Simulation summary

Formula  Case  Theory  Remark  Chemical shift of the O K absorption edge onset vs. the same atom with the defect absent [eV]  Defect-induced shift of the same atom's O K-edge absorption centroid [eV]
a-InGaZnO$_{4}$ (cooling rate 270 K/ps)  O atom (neighbours Zn at 1.87 Å (which has 3 O), Ga at 1.94 Å (5 O), In at 2.18 Å (6 O), Ga at 2.20 Å (5 O); 2.79 Å from the defect) at an O vacancy (charge +2; the missing O was bonded to 1 Ga and 2 Zn; nearest metals Zn at 2.2 Å, Zn at 2.4 Å, Ga at 2.5 Å, Ga at 2.7 Å and Ga at 2.7 Å)  r2SCAN with a full core hole  such values missed their lab check; a learned potential made the glass; includes a lasting rearrangement of the glass  -0.22  -0.23